According to r2SCAN-D4//ωB97X-D3(BJ), the gas-phase ion-pair formation e⁻ + TaCl4(OtBu) → TaCl3(OtBu)⁺ + Cl⁻ + e⁻ (remark: not checked against measurements) has a 0 K thermochemical threshold energy of 6.51 eV.
At the CCSD(T)//ωB97X-D3(BJ) level, the gas-phase dissociative ionization e⁻ + ZnEt(vinyl) → ZnEt + C2H3⁺ + 2 e⁻ (remark: not checked against measurements) shows a 0 K thermochemical threshold energy of 12.14 eV.
According to r2SCAN-D4//ωB97X-D3(BJ), the gas-phase dissociative ionization e⁻ + RhCp(PF3) → Rh(PF3) + Cp⁺ + 2 e⁻ (remark: not checked against measurements; a ground state's spin is unsure) has a 0 K thermochemical threshold energy of 11.16 eV.
According to r2SCAN-D4//ωB97X-D3(BJ), the gas-phase dissociative electron attachment e⁻ + TaCl4(OH) → TaCl3(OH) + Cl⁻ (remark: not checked against measurements) has a 0 K thermochemical threshold energy of 0.40 eV.
At the CCSD(T)//ωB97X-D3(BJ) level, the gas-phase ion-pair formation e⁻ + BH2Et → BH2⁻ + C2H5⁺ + e⁻ (remark: not checked against measurements; a ground state's spin is unsure) shows a 0 K thermochemical threshold energy of 12.16 eV.
At the ωB97M-V//ωB97X-D3(BJ) level, the gas-phase negative-ion formation process NiS + e⁻ → S + Ni⁻ (remark: not checked against measurements) shows a 0 K thermochemical threshold energy of 2.27 eV.
According to B2GP-PLYP-D3(BJ)//ωB97X-D3(BJ), the gas-phase dissociative ionization e⁻ + RhCp(CO)2 → Rh(CO)2 + Cp⁺ + 2 e⁻ (remark: not checked against measurements) has a 0 K thermochemical threshold energy of 12.28 eV.
According to ωB97M-V//ωB97X-D3(BJ), the gas-phase dissociative electron attachment e⁻ + MoCl3(NEtMe) → MoCl3 + NEtMe⁻ (remark: not checked against measurements) has a 0 K thermochemical threshold energy of 2.23 eV.
According to B2GP-PLYP-D3(BJ)//ωB97X-D3(BJ), the gas-phase dissociative ionization e⁻ + Nb(OEt)4 → Nb(OEt)3 + OEt⁺ (rearranged) + 2 e⁻ (remark: not checked against measurements) has a 0 K thermochemical threshold energy of 10.16 eV.
According to ωB97M-V//ωB97X-D3(BJ), the gas-phase dissociative ionization e⁻ + RuO2I → RuO2 + I⁺ + 2 e⁻ (remark: not checked against measurements; includes a large, rough spin-orbit shift) has a 0 K thermochemical threshold energy of 12.20 eV.
According to r2SCAN-D4//ωB97X-D3(BJ), dissociative ionization of gaseous NiI by electron impact to form Ni⁺ + I + 2 e⁻ (remark: not checked against measurements; includes a large, rough spin-orbit shift) has a 0 K thermochemical threshold energy of 11.09 eV.
According to r2SCAN-D4//ωB97X-D3(BJ), the gas-phase dissociative ionization e⁻ + tBuCOOH → tBu⁺ + HOCO + 2 e⁻ (parent molecule: pivalic acid) has a 0 K thermochemical threshold energy of 10.24 eV.
At the B2GP-PLYP-D3(BJ)//ωB97X-D3(BJ) level, the CrO⁻ + F dissociation channel of electron attachment to an isolated CrOF molecule (remark: not checked against measurements; spin-contaminated; a ground state's spin is unsure) shows a 0 K thermochemical threshold energy of 4.25 eV.
According to ωB97M-V//ωB97X-D3(BJ), the Mo(OH)<sub>2</sub>⁻ + O dissociation channel of electron attachment to an isolated MoO(OH)<sub>2</sub> molecule (remark: not checked against measurements; a ground state's spin is unsure) has a 0 K thermochemical threshold energy of 5.79 eV.
According to CCSD(T)//ωB97X-D3(BJ), the gas-phase ion-pair formation e⁻ + ScH(vinyl)2 → Sc(vinyl)2⁺ + H⁻ + e⁻ (remark: not checked against measurements) has a 0 K thermochemical threshold energy of 8.10 eV.
According to r2SCAN-D4//ωB97X-D3(BJ), the gas-phase dissociative ionization e⁻ + Cu(NEtMe) → Cu + NEtMe⁺ (rearranged) + 2 e⁻ (remark: not checked against measurements) has a 0 K thermochemical threshold energy of 7.31 eV.
At the ωB97M-V//ωB97X-D3(BJ) level, the gas-phase dissociative electron attachment e⁻ + SiMe2(vinyl) → SiMe2⁻ + C2H3 (remark: not checked against measurements) shows a 0 K thermochemical threshold energy of 2.67 eV.
According to ωB97M-V//ωB97X-D3(BJ), the CoCl⁻ + Cl dissociation channel of electron attachment to an isolated CoCl<sub>2</sub> molecule (remark: not checked against measurements) has a 0 K thermochemical threshold energy of 2.80 eV.
At the B2GP-PLYP-D3(BJ)//ωB97X-D3(BJ) level, dissociative ionization of gas-phase SiF<sub>2</sub>I by electron impact to give SiFI⁺ + F + 2e⁻ (remark: not checked against measurements) shows a 0 K thermochemical threshold energy of 14.01 eV.
According to ωB97M-V//ωB97X-D3(BJ), the gas-phase dissociative ionization e⁻ + CF3CH2I → CF3 + CH2I⁺ + 2 e⁻ (parent molecule: 1,1,1-trifluoro-2-iodoethane) has a 0 K thermochemical threshold energy of 12.53 eV.
According to r2SCAN-D4//ωB97X-D3(BJ), the gas-phase dissociative ionization e⁻ + HfCp → Hf⁺ + Cp + 2 e⁻ (remark: not checked against measurements; an atom's spin-orbit lowering may be too small) has a 0 K thermochemical threshold energy of 10.80 eV.
At the ωB97M-V//ωB97X-D3(BJ) level, the gas-phase ion-pair formation e⁻ + CuCl(thf) → CuCl⁻ + THF⁺ + e⁻ (thf: tetrahydrofuran) (remark: not checked against measurements) shows a 0 K thermochemical threshold energy of 9.34 eV.
According to ωB97M-V//ωB97X-D3(BJ), the SeH⁻ + Br dissociation channel of electron attachment to an isolated SeHBr molecule (remark: not checked against measurements) has a 0 K thermochemical threshold energy of -0.08 eV.
According to r2SCAN-D4//ωB97X-D3(BJ), the MoCl<sub>2</sub> + Cl⁺ + 2e⁻ channel in the electron ionization of gas-phase MoCl<sub>3</sub> (remark: not checked against measurements) has a 0 K thermochemical threshold energy of 17.07 eV.
At the CCSD(T)//ωB97X-D3(BJ) level, the DEA reaction of an isolated Rh(PF<sub>3</sub>) molecule yielding Rh⁻ and neutral PF<sub>3</sub> (remark: not checked against measurements; an atom's spin-orbit lowering may be too small) shows a 0 K thermochemical threshold energy of 1.10 eV.
According to CCSD(T)//ωB97X-D3(BJ), the gas-phase dissociative electron attachment e⁻ + Sb(iPr)Cl2 → SbCl2⁻ + iPr (remark: not checked against measurements; a ground state's spin is unsure) has a 0 K thermochemical threshold energy of 0.44 eV.
At the ωB97M-V//ωB97X-D3(BJ) level, the gas-phase ion-pair formation e⁻ + InMe → In⁺ + CH3⁻ + e⁻ (remark: not checked against measurements) shows a 0 K thermochemical threshold energy of 7.93 eV.
According to CCSD(T)//ωB97X-D3(BJ), the gas-phase dissociative ionization e⁻ + Cl2 → Cl⁺ + Cl + 2 e⁻ (parent molecule: chlorine) has a 0 K thermochemical threshold energy of 15.26 eV.
At the r2SCAN-D4//ωB97X-D3(BJ) level, the gas-phase dissociative electron attachment e⁻ + GeCl3(SMe) → GeCl3⁻ + SMe (remark: not checked against measurements) shows a 0 K thermochemical threshold energy of -0.84 eV.
At the PBE0-D3(BJ)//ωB97X-D3(BJ) level, dissociative ionization of gas-phase SiHCl<sub>2</sub>Br by electron impact to give SiHClBr⁺ + Cl + 2e⁻ (remark: not checked against measurements) shows a 0 K thermochemical threshold energy of 12.36 eV.
At the CCSD(T)//ωB97X-D3(BJ) level, the gas-phase dissociative ionization e⁻ + YCl2(OMe) → YCl(OMe) + Cl⁺ + 2 e⁻ (remark: not checked against measurements) shows a 0 K thermochemical threshold energy of 18.20 eV.
At the PBE0-D3(BJ)//ωB97X-D3(BJ) level, the WBr⁻ + Cl dissociation channel of electron attachment to an isolated WClBr molecule (remark: not checked against measurements; a ground state's spin is unsure) shows a 0 K thermochemical threshold energy of 3.08 eV.